r2SCAN meta-GGA predicts that Ta2MoN5 [No. 34] has a magnetic moment of 0.00 μB/atom.
r2SCAN meta-GGA predicts that NiAl2O4 [No. 91] (plane: (0 0 1), along: 1 1 0) has an ideal shear strength (ISS) of 31.5 GPa and a critical shear strain γc at peak stress of 24 %.
r2SCAN meta-GGA gives Sc4BN5 [No. 36] an E_form of -1.85 eV per atom.
r2SCAN meta-GGA predicts that SrZrSi [P4/nmm] has an E_form of -0.40 eV per atom.
r2SCAN meta-GGA gives MgFeAg2 [No. 139] a computed Eg of 0.00 eV.
r2SCAN+rVV10 gives C21N [No. 2] (ISPIN = 1) a density ρ of 2.33 g/cm^3 and a cohesive energy (E_coh) of 7.54 eV per atom.
r2SCAN meta-GGA gives PtTiO4 [P21/c] (no spin) a volume of 10.7 Å³/atom.
r2SCAN meta-GGA predicts that AuInHfF6 [No. 2] has a density ρ of 7.77 g/cm^3, a decomposition energy ΔEd (compound minus competing phases) of 43 meV/atom, a cohesive energy (E_coh) of 5.02 eV per atom and a DOS at EF of 0.05 per eV per atom.